{"compound": "4H-SiC", "space_group": "P63mc", "system": "Zn on Si's site, 4H polytype, hexagonal (h) Si site, neutral, 2 unpaired electrons", "method": "PBEsol (partly with r²SCAN force constants) + T-matrix", "remark": "not checked against measurements; leaves out scattering by the defect's spin or reorientation; rough, as its electronic state depends on the k-points; sensitive to a small gap between the defect's levels", "frequency of resonant phonon scattering [THz]": 4.7}